According to LDA, SrTiO3 (perovskite, 8 f.u.) with Ga-for-Ti substitution (×1) and interstitial H (×1) (lowest-energy config. found, stress = 0, SG Pm, pseudocubic a ≤ b ≤ c, single domain, 0 K, const. strain) (remark: the same calculation in r2SCAN+rVV10 missed its lab check; functionals disagree on whether it's polar; the cell is polar, so this may be a frozen ferroelectric's response; omits the quantum motion that keeps real SrTiO3 non-polar) has a permittivity between fields of ±1 MV/cm (along c) of 140, a polarization induced by 1 MV/cm (along c) of 12.28 μC/cm² and an energy density stored at 1 MV/cm (along c) of 4.62 J/cm³.
According to LDA, SrTiO3 (perovskite, 4 f.u.) with Ga-for-Ti substitution (×1) and interstitial H (×1) (lowest-energy config. found, stress = 0, SG Pm, pseudocubic a ≤ b ≤ c, single domain, 0 K, const. strain) (remark: the same calculation in r2SCAN+rVV10 missed its lab check; the cell is polar, so this may be a frozen ferroelectric's response; omits the quantum motion that keeps real SrTiO3 non-polar) has a permittivity between fields of ±1 MV/cm (along c) of 86.4, a polarization induced by 1 MV/cm (along c) of 7.56 μC/cm² and an energy density stored at 1 MV/cm (along c) of 3.38 J/cm³.
According to r²SCAN+rVV10 with PBEsol's Born charges and ε∞, rocksalt MgO with 2 Mg replaced by Ca in a supercell of 16 formula units (one quasi-random cell, stress-free, space group Fmmm, pseudocubic axes a ≤ b ≤ c, single domain at 0 K and fixed strain) (remark: not checked against measurements; r2SCAN+rVV10 misses the rise in permittivity seen in real (Be,Mg)O films) has a permittivity between fields of ±1 MV/cm (along c) of 11.6, a polarization induced by 1 MV/cm (along c) of 0.94 μC/cm² and an energy density stored at 1 MV/cm (along c) of 0.47 J/cm³.
According to LDA, Ruddlesden-Popper Ca3Hf2O7 ((001) film at +2% biaxial strain, space group Cmc21, the ideal Ruddlesden-Popper cell's axes a ≤ b, single domain at 0 K and fixed strain) (remark: not checked against measurements) has a permittivity between fields of ±1 MV/cm (normal to the film) of 18.4, a polarization induced by 1 MV/cm (normal to the film) of 1.54 μC/cm² and an energy density stored at 1 MV/cm (normal to the film) of 0.77 J/cm³.
At the r²SCAN+rVV10 with PBEsol's Born charges and ε∞ level, perovskite-structured NaNbO3 (stress-free, space group Cc, pseudocubic axes a ≤ b ≤ c, single domain at 0 K and fixed strain) (remark: this method missed its lab check; functionals give different space groups; the cell is polar, so this may be a frozen ferroelectric's response) shows a permittivity between fields of ±1 MV/cm (along a) of 42.8, a polarization induced by 1 MV/cm (along a, in the stiffer sense) of 3.38 μC/cm², an energy density stored at 1 MV/cm (along a, in the stiffer sense) of 1.58 J/cm³, a polarization induced by 1 MV/cm (along a, in the softer sense) of 4.01 μC/cm² and an energy density stored at 1 MV/cm (along a, in the softer sense) of 2.21 J/cm³.
At the PBEsol level, a (001)-oriented rock-salt SrO/BaO superlattice (3 and 1 cation planes in turn, stress-free, space group P4/mmm, pseudocubic axes a ≤ b, single domain at 0 K and fixed strain) (remark: not checked against measurements) shows a permittivity between fields of ±1 MV/cm (normal to the layers) of 62.4, a polarization induced by 1 MV/cm (normal to the layers) of 5.44 μC/cm² and an energy density stored at 1 MV/cm (normal to the layers) of 2.23 J/cm³.
According to PBEsol, a rutile TiO2/HfO2 (110) superlattice (1 and 3 cation planes in turn, stress-free, space group Pm, the ideal rutile cell's axes a ≤ b, single domain at 0 K and fixed strain) (remark: the same calculation in r2SCAN+rVV10 missed its lab check; the cell is polar, so this may be a frozen ferroelectric's response; undoped rutile TiO2 comes out much too soft) has a permittivity between fields of ±1 MV/cm (normal to the layers) of 32.3, a polarization induced by 1 MV/cm (normal to the layers) of 2.77 μC/cm² and an energy density stored at 1 MV/cm (normal to the layers) of 1.38 J/cm³.
At the LDA level, a rutile TiO2/SiO2 (110) superlattice (1 and 1 cation planes in turn, stress-free, space group Pmm2, the ideal rutile cell's axes a ≤ b, single domain at 0 K and fixed strain) (remark: the same calculation in r2SCAN+rVV10 missed its lab check; the cell is polar, so this may be a frozen ferroelectric's response; undoped rutile TiO2 comes out much too soft) shows a permittivity between fields of ±1 MV/cm (normal to the layers) of 24.4, a polarization induced by 1 MV/cm (normal to the layers) of 2.07 μC/cm² and an energy density stored at 1 MV/cm (normal to the layers) of 1.03 J/cm³.
According to LDA, TiO2 (anatase, 8 f.u.) with Ti partially replaced by 1 Dy and 1 Ta (most stable arrangement identified, unstressed, Cm (No. 8), ideal anatase frame with a ≤ b, mechanically clamped monodomain at 0 K) (remark: the same calculation in r2SCAN+rVV10 missed its lab check; functionals disagree on whether it's polar; the cell is polar, so this may be a frozen ferroelectric's response) has a permittivity between fields of ±1 MV/cm (along b) of 78.3, a polarization induced by 1 MV/cm (along b) of 6.84 μC/cm² and an energy density stored at 1 MV/cm (along b) of 2.89 J/cm³.
According to PBEsol, a rutile cell of 8 TiO2 formula units in which zirconium replaces 1 of the titanium atoms ((110) film clamped to the lattice of RuO2, space group P1, the ideal rutile cell's axes a ≤ b, single domain at 0 K and fixed strain) (remark: the same calculation in r2SCAN+rVV10 missed its lab check; functionals give different space groups; for one orientation of the dopants; seems to include a switch that may be irreversible; the cell is polar, so this may be a frozen ferroelectric's response; undoped rutile TiO2 comes out much too soft) has a permittivity between fields of ±1 MV/cm (normal to the film) of 366, a polarization induced by 1 MV/cm (normal to the film, in the stiffer sense) of 30.66 μC/cm² and an energy density stored at 1 MV/cm (normal to the film, in the stiffer sense) of 14.54 J/cm³.
According to LDA, the Ruddlesden-Popper form of Sr2TiO4 ((001) film at -3% biaxial strain, space group Cmce, the ideal Ruddlesden-Popper cell's axes a ≤ b, single domain at 0 K and fixed strain) (remark: the same calculation in r2SCAN+rVV10 missed its lab check) has a permittivity between fields of ±1 MV/cm (normal to the film) of 22.2, a polarization induced by 1 MV/cm (normal to the film) of 1.88 μC/cm² and an energy density stored at 1 MV/cm (normal to the film) of 0.94 J/cm³.
At the LDA level, anatase TiO2 with 1 Be for Ti and 2 interstitial H in 16 formula units (lowest arrangement found, stress-free, space group P1, the ideal anatase cell's axes a ≤ b, single domain at 0 K and fixed strain) (remark: the same calculation in r2SCAN+rVV10 missed its lab check) shows a permittivity between fields of ±1 MV/cm (along b) of 52.3, a polarization induced by 1 MV/cm (along b, in the stiffer sense) of 4.43 μC/cm², an energy density stored at 1 MV/cm (along b, in the stiffer sense) of 2.19 J/cm³, a polarization induced by 1 MV/cm (along b, in the softer sense) of 4.66 μC/cm² and an energy density stored at 1 MV/cm (along b, in the softer sense) of 2.34 J/cm³.